Simulation summary

Task: estimate the r2SCAN meta-GGA result for rhombohedral TiNbP2 (R3m, no. 160) (in the ScNbP2 lattice).
Answer: electron-phonon resistivity at 300 K 57 μΩ-cm

Q: What does GGA-PBEsol give for TiV2Au (F-43m) (on the lattice of TiV2Ir)?
A: The electron-phonon resistivity at 300 K is 38 μΩ-cm.